Computed values

Calculations on orthorhombic SnGe10C3 in Imm2, orthorhombic with BEEF-vdW yield a density of electronic states g(E) within roughly 0.4 eV on either side of the Fermi level of 0.187 states/eV per atom.
Calculations on monoclinic Ag2CdSnTeS2Se in Cm, monoclinic (-1.2% [010] uniaxial strain) with HSE06 yield a theoretical bandgap energy of 0.77 eV.